DFT results

Within r²SCAN, Zr2Ni2Pd (P4/mbm) is found to have a dNN(Ni–Ni) of 2.47 angstrom, a first-neighbor distance r(Zr–Ni) of 2.57 angstrom and a first-neighbor distance r(Ni–Pd) of 2.75 angstrom.